According to LAK ΔSCF on r2SCAN geometries, a Ga atom (with a share of the trapped electrons; neighbours O at 1.90, 1.93, 2.16 and 2.19 Å; nearest metal Zn at 2.78 Å; 1.78 Å from the defect) at an O vacancy with one H 2.4 Å away (charge -1; as H on metal; the missing O was bonded to 1 Ga and 3 Zn; the metals nearest to the vacant site are Zn at 1.6 Å, Ga at 1.8 Å, Zn at 2.0 Å, Zn at 2.5 Å and Zn at 3.5 Å) in amorphous Ga-Zn oxide (Ga:Zn = 1:2) (remark: not checked against measurements; a learned potential made the glass; metals trap two of the electrons, and in HSE06 such forms are almost never as stable as charge +1; without the cell's charged background, about 0.2 eV higher per unit of positive charge) has a core-electron binding energy shift ΔCEBE of Ga 2p from the Ga mean in the defect-free film of -0.18 eV.